Computed values

amorphous indium gallium zinc oxide with an atomic ratio of In:Ga:Zn = 2:1:3, O atom (bonded to 4 In; to 3 In without the defect; 3.20 Å from the defect) at an O vacancy (charge 0; the missing O was bonded to 3 In and 1 Zn; nearest metals In at 1.7 Å, Zn at 1.9 Å, In at 2.5 Å, In at 2.6 Å and In at 3.2 Å) | HSE06 on r2SCAN geometries (remark: such values missed their lab check; a learned potential made the glass; includes a lasting rearrangement of the glass) | quadrupole coupling C_Q of ¹⁷O -2.57 MHz
amorphous In-Ga-Zn oxide (In:Ga:Zn = 1:4:1), O atom (bonded to 2 Ga and 1 Zn; to 2 Ga without the defect; 3.26 Å from the defect) at interstitial H (charge -1; as a hydroxyl; nearest metals Ga at 2.2 Å, Ga at 2.7 Å, Ga at 2.7 Å, Ga at 2.8 Å and In at 3.0 Å) | HSE06 on r2SCAN geometries (remark: such values missed their lab check; a learned potential made the glass; metals trap two of the electrons, and in HSE06 such forms are almost never as stable as charge +1; includes a lasting rearrangement of the glass) | quadrupole coupling C_Q of ¹⁷O 5.18 MHz
amorphous indium gallium zinc oxide with an atomic ratio of In:Ga:Zn = 3:2:1, O atom (bonded to 4 In; 3.36 Å from the defect) at an O vacancy holding one H (charge -1; as H on metal; the missing O was bonded to 3 In; nearest metals In at 1.9 Å, In at 2.0 Å, In at 2.4 Å, In at 3.0 Å and Ga at 3.5 Å) | LAK on r2SCAN geometries (remark: such values missed their lab check; a learned potential made the glass; metals trap two of the electrons, and in HSE06 such forms are almost never as stable as charge +1) | quadrupole coupling C_Q of ¹⁷O -2.07 MHz
amorphous Ga-Zn mixed oxide with a molar Ga-to-Zn ratio of 1:1, O atom (bonded to 1 Ga and 2 Zn; 2.77 Å from the defect) at an O vacancy holding one H (charge +1; as H on metal; the missing O was bonded to 1 Ga and 2 Zn; nearest metals Ga at 1.7 Å, Zn at 2.0 Å, Zn at 2.2 Å, Zn at 2.9 Å and Zn at 3.8 Å) | LAK on r2SCAN geometries (remark: such values missed their lab check; a learned potential made the glass) | quadrupole coupling C_Q of ¹⁷O 4.95 MHz
amorphous In-Zn oxide (In:Zn = 2:1), O atom (bonded to 3 In and 1 Zn; 3.52 Å from the defect) at an O vacancy (charge 0; the missing O was bonded to 3 In; nearest metals In at 1.6 Å, In at 2.0 Å, In at 2.1 Å, Zn at 3.6 Å and Zn at 3.6 Å) | LAK on r2SCAN geometries (remark: such values missed their lab check; a learned potential made the glass) | quadrupole coupling C_Q of ¹⁷O 3.00 MHz
amorphous indium gallium zinc oxide with an atomic ratio of In:Ga:Zn = 10:1:1, O atom (bonded to 4 In; 3.08 Å from the defect) at an O vacancy holding one H (charge -1; as H on metal; the missing O was bonded to 2 In and 1 Ga; nearest metals In at 1.6 Å, In at 2.1 Å, Ga at 2.4 Å, Zn at 3.6 Å and In at 3.9 Å) | r2SCAN (remark: such values missed their lab check; a learned potential made the glass; it may ionize in a larger cell; metals trap two of the electrons, and in HSE06 such forms are almost never as stable as charge +1) | quadrupole coupling C_Q of ¹⁷O -2.96 MHz | field-gradient asymmetry η 0.57
amorphous In-Ga-Zn oxide (In:Ga:Zn = 1:2:1), O atom (bonded to 1 Ga and 3 Zn; to 1 Ga and 2 Zn without the defect; 2.75 Å from the defect) at interstitial H (charge -1; as H on metal; nearest metals Zn at 1.6 Å, Ga at 1.8 Å, Ga at 2.6 Å, Ga at 3.2 Å and In at 3.2 Å) | HSE06 on r2SCAN geometries (remark: such values missed their lab check; a learned potential made the glass; usually not the lowest form at this charge; includes a lasting rearrangement of the glass) | quadrupole coupling C_Q of ¹⁷O -3.59 MHz
amorphous Ga-Zn mixed oxide with a molar Ga-to-Zn ratio of 2:1, O atom (bonded to 2 Ga and 1 Zn; 3.64 Å from the defect) at an O vacancy holding one H (charge +1; as H on metal; the missing O was bonded to 2 Ga and 1 Zn; nearest metals Ga at 1.7 Å, Zn at 1.8 Å, Ga at 3.0 Å, Zn at 3.3 Å and Ga at 3.5 Å) | HSE06 on r2SCAN geometries (remark: such values missed their lab check; a learned potential made the glass) | quadrupole coupling C_Q of ¹⁷O 5.78 MHz
amorphous indium gallium zinc oxide with an atomic ratio of In:Ga:Zn = 2:1:1, O atom (bonded to 1 In, 2 Ga and 1 Zn; to 1 In, 1 Ga and 1 Zn without the defect; 1.77 Å from the defect) at an O vacancy (charge +2; the missing O was bonded to 1 In and 2 Ga; nearest metals Ga at 1.7 Å, Ga at 2.2 Å, In at 2.3 Å, Zn at 3.1 Å and In at 3.3 Å) | LAK on r2SCAN geometries (remark: such values missed their lab check; a learned potential made the glass; includes a lasting rearrangement of the glass) | quadrupole coupling C_Q of ¹⁷O 5.21 MHz
amorphous In-Ga mixed oxide with a molar In-to-Ga ratio of 1:2, O atom (bonded to 3 In and 1 Ga at 1.99 to 2.20 Å), defect-free, quenched sample 4 | r2SCAN with semicore states (remark: such values missed their lab check; a learned potential made the glass) | quadrupole coupling C_Q of ¹⁷O -1.39 MHz
amorphous In-Ga-Zn oxide (In:Ga:Zn = 2:3:1), O atom (bonded to 1 In and 2 Ga; 3.32 Å from the defect) at an O vacancy with one H 5.5 Å away (charge +1; as H on metal; the missing O was bonded to 1 In and 2 Ga; the metals nearest to the vacant site are Ga at 1.8 Å, Ga at 2.1 Å, In at 2.3 Å, Ga at 2.8 Å and Ga at 3.3 Å) | LAK on r2SCAN geometries (remark: such values missed their lab check; a learned potential made the glass) | quadrupole coupling C_Q of ¹⁷O 4.39 MHz
amorphous Ga-Zn mixed oxide with a molar Ga-to-Zn ratio of 1:2, O atom (neighbours Ga at 1.89 Å (which has 3 O), Zn at 1.91 Å (4 O), Zn at 2.01 Å (4 O); 3.41 Å from the defect) at an O vacancy holding one H (charge -1; as H on metal; the missing O was bonded to 1 Ga and 3 Zn; nearest metals Ga at 1.7 Å, Zn at 1.9 Å, Zn at 2.1 Å, Zn at 2.3 Å and Ga at 3.5 Å) | LAK on r2SCAN geometries (remark: such values missed their lab check; a learned potential made the glass; metals trap two of the electrons, and in HSE06 such forms are almost never as stable as charge +1) | quadrupole coupling C_Q of ¹⁷O 3.98 MHz | field-gradient asymmetry η 0.80
amorphous In-Ga mixed oxide with a molar In-to-Ga ratio of 1:5, O atom (bonded to 3 Ga; 3.69 Å from the defect) at interstitial H (charge -1; as a hydroxyl; nearest metals Ga at 2.5 Å, Ga at 2.5 Å, Ga at 2.6 Å, Ga at 2.6 Å and Ga at 3.0 Å) | HSE06 on r2SCAN geometries (remark: such values missed their lab check; a learned potential made the glass; metals trap two of the electrons, and in HSE06 such forms are almost never as stable as charge +1) | quadrupole coupling C_Q of ¹⁷O 6.13 MHz
amorphous In-Ga oxide (In:Ga = 2:1), O atom (bonded to 2 In and 1 Ga; 1.98 Å from the defect) at interstitial H (charge +1; as a hydroxyl; nearest metals In at 2.5 Å, In at 2.7 Å, Ga at 2.7 Å, In at 2.7 Å and In at 2.9 Å) | LAK on r2SCAN geometries (remark: such values missed their lab check; a learned potential made the glass) | quadrupole coupling C_Q of ¹⁷O 3.50 MHz
amorphous In-Ga mixed oxide with a molar In-to-Ga ratio of 1:1, O atom (bonded to 2 In and 1 Ga at 1.91 to 2.11 Å), defect-free, quenched sample 5 | LAK on r2SCAN geometries (remark: such values missed their lab check; a learned potential made the glass; the sign means little, as η is near 1) | quadrupole coupling C_Q of ¹⁷O -3.93 MHz
amorphous Ga-Zn mixed oxide with a molar Ga-to-Zn ratio of 1:5, O atom (bonded to 3 Ga; 2.89 Å from the defect) at an O vacancy holding one H (charge +1; as H on metal; the missing O was bonded to 1 Ga and 3 Zn; nearest metals Ga at 1.8 Å, Zn at 2.1 Å, Zn at 2.6 Å, Zn at 2.8 Å and Ga at 3.2 Å) | LAK on r2SCAN geometries (remark: such values missed their lab check; a learned potential made the glass) | quadrupole coupling C_Q of ¹⁷O 4.89 MHz
a-InGaZnO4 at a low density of 4.75 g/cm³, O atom (bonded to 1 In, 1 Ga and 1 Zn; to 1 In, 1 Ga and 2 Zn without the defect; 1.49 Å from the defect) at an O vacancy with one H 4.3 Å away (charge +1; as H on metal; the missing O was bonded to 2 In and 1 Ga; the metals nearest to the vacant site are Ga at 1.9 Å, In at 2.4 Å, In at 2.9 Å, Zn at 3.3 Å and Zn at 4.0 Å) | HSE06 on r2SCAN geometries (remark: such values missed their lab check; a learned potential made the glass) | quadrupole coupling C_Q of ¹⁷O 5.03 MHz
In2O3 (amorphous), O atom (of a hydroxyl; neighbours In at 2.15 Å (which has 5 O), In at 2.17 Å (5 O); H at 0.974 Å; 0.97 Å from the defect) at interstitial H (charge -1; as a hydroxyl; nearest metals In at 2.6 Å, In at 2.7 Å, In at 2.9 Å, In at 3.2 Å and In at 3.2 Å) | r2SCAN (remark: such values missed their lab check; a learned potential made the glass; metals trap two of the electrons, and in HSE06 such forms are almost never as stable as charge +1; includes a lasting rearrangement of the glass; the sign means little, as η is near 1) | quadrupole coupling C_Q of ¹⁷O 6.32 MHz | field-gradient asymmetry η 0.81
amorphous indium gallium zinc oxide with an atomic ratio of In:Ga:Zn = 1:1:4, O atom (bonded to 4 Zn; 3.71 Å from the defect) at an O vacancy holding one H (charge -1; as H on metal; the missing O was bonded to 1 Ga and 2 Zn; nearest metals Ga at 1.6 Å, Zn at 1.7 Å, Zn at 2.3 Å, Zn at 3.1 Å and Zn at 3.2 Å) | r2SCAN (remark: such values missed their lab check; a learned potential made the glass; metals trap two of the electrons, and in HSE06 such forms are almost never as stable as charge +1) | quadrupole coupling C_Q of ¹⁷O -2.21 MHz | field-gradient asymmetry η 0.54
amorphous In-Ga-Zn oxide (In:Ga:Zn = 3:1:1), O atom (bonded to 1 In and 2 Ga; 3.92 Å from the defect) at an O vacancy with one H 3.6 Å away (charge -1; as H on metal; the missing O was bonded to 2 In and 1 Zn; the metals nearest to the vacant site are In at 1.6 Å, In at 2.1 Å, In at 2.2 Å, Zn at 2.6 Å and Zn at 3.1 Å) | LAK on r2SCAN geometries (remark: such values missed their lab check; a learned potential made the glass; it may ionize in a larger cell; metals trap two of the electrons, and in HSE06 such forms are almost never as stable as charge +1) | quadrupole coupling C_Q of ¹⁷O 3.04 MHz
amorphous In-Zn mixed oxide with a molar In-to-Zn ratio of 1:3, O atom (bonded to 4 Zn; 3.73 Å from the defect) at interstitial H (charge +1; as a hydroxyl; nearest metals Zn at 2.3 Å, Zn at 2.5 Å, In at 2.8 Å, In at 2.8 Å and In at 3.0 Å) | r2SCAN (remark: such values missed their lab check; a learned potential made the glass; includes a lasting rearrangement of the glass) | quadrupole coupling C_Q of ¹⁷O 1.59 MHz | field-gradient asymmetry η 0.78
amorphous indium gallium zinc oxide with an atomic ratio of In:Ga:Zn = 5:1:6, O atom (bonded to 2 In and 1 Zn; 3.15 Å from the defect) at interstitial H (charge -1; as a hydroxyl; nearest metals Zn at 2.4 Å, In at 2.4 Å, Zn at 2.4 Å, In at 2.5 Å and Zn at 2.9 Å) | LAK on r2SCAN geometries (remark: such values missed their lab check; a learned potential made the glass; the structure isn't a minimum in HSE06; it may ionize in a larger cell; metals trap two of the electrons, and in HSE06 such forms are almost never as stable as charge +1) | quadrupole coupling C_Q of ¹⁷O 5.32 MHz
amorphous In-Zn oxide (In:Zn = 1:1), O atom (bonded to 2 In and 2 Zn; 2.79 Å from the defect) at interstitial H (charge -1; as H on metal; nearest metals Zn at 1.7 Å, Zn at 1.7 Å, Zn at 2.1 Å, In at 3.4 Å and Zn at 3.5 Å) | LAK on r2SCAN geometries (remark: such values missed their lab check; a learned potential made the glass; usually not the lowest form at this charge; includes a lasting rearrangement of the glass) | quadrupole coupling C_Q of ¹⁷O 3.21 MHz
amorphous In-Zn mixed oxide with a molar In-to-Zn ratio of 5:1, O atom (bonded to 2 In and 2 Zn; 3.20 Å from the defect) at interstitial H (charge -1; as a hydroxyl; nearest metals Zn at 2.4 Å, Zn at 2.4 Å, Zn at 2.5 Å, In at 2.5 Å and In at 3.1 Å) | LAK on r2SCAN geometries (remark: such values missed their lab check; a learned potential made the glass; metals trap two of the electrons, and in HSE06 such forms are almost never as stable as charge +1; includes a lasting rearrangement of the glass) | quadrupole coupling C_Q of ¹⁷O -2.03 MHz
amorphous indium gallium zinc oxide with an atomic ratio of In:Ga:Zn = 1:3:2, O atom (bonded to 1 In, 1 Ga and 1 Zn at 1.84 to 2.12 Å), defect-free, quenched sample 8 | LAK on r2SCAN geometries (remark: such values missed their lab check; a learned potential made the glass) | quadrupole coupling C_Q of ¹⁷O 3.46 MHz